First-principles data

Task: estimate the r²SCAN result for the neutral chlorine vacancy (12-fold site) in PbCl2-type Cl2Eu (Eu-rich limit, 24-atom supercell) (remark: doubtful: it includes the strain energy of another functional's geometry).
Answer: defect formation energy 0.2 eV

Task: estimate the r²SCAN result for neutral bismuth on the palladium site (site 1 of 4) in BiHf2Pd9 (P4/mmm) (supercell size: 24 atoms, reference: pure elements) (remark: doubtful: the cell, or its vacuum, may be too small for this result).
Answer: defect formation energy 2.6 eV

Task: estimate the r²SCAN result for a neutral hydrogen interstitial defect in CSb2Sc4 (I4/mmm) (supercell size: 35 atoms, reference: pure elements).
Answer: defect formation energy 0.3 eV

Q: What does r²SCAN give for a neutral Pd interstitial in SrPd6In6 (C2/m) (26-atom cell, from the pure elements)?
A: The defect formation energy is 0.6 eV.

Q: What does rSCAN give for a germanium-on-silicon substitution in InMgN3Si (Cc) (site fraction 1/8) (remark: doubtful: it includes the strain energy of another functional's geometry)?
A: The substitution energy is 2.7 eV.

Q: What does HSE06 give for a neutral oxygen interstitial defect in BaHIS (P63mc) (supercell size: 32 atoms)?
A: The computed widest gap near the Fermi level is 4.460 eV and the computed gap between filled and empty levels is 4.460 eV.

Task: estimate the GGA-PBEsol result for CuIn2NiPd (P3m1).
Answer: density of states within about 0.4 eV of the Fermi level 0.474 states/eV per atom, shear modulus (Hill average) 25.00 GPa, Young's modulus (Hill average) 70.10 GPa, elastic constant C11 156.7 GPa, elastic constant C12 110.6 GPa and elastic constant C13 79.57 GPa

Task: estimate the PBEsol+D3(BJ) result for a (100) thin film of BaBiIn3 (around 7 angstroms thick, outermost indium swapped out for aluminum).
Answer: work function 3.4 eV